## PtPdCu$_{2}$, (110)-cut slab, ca. 8 Å thick, outermost copper exchanged for magnesium
DFT-r2SCAN results
vacuum work function: 4.22 eV

## MgCd$_{6}$SeTe$_{6}$ (R3m), Cl replacing Se, 1 of 4 replaced
DFT-HSE06 results
calculated largest energy gap near the Fermi level: 1.313 eV
calculated E$_{LUMO}$ − E$_{HOMO}$: 0.000 eV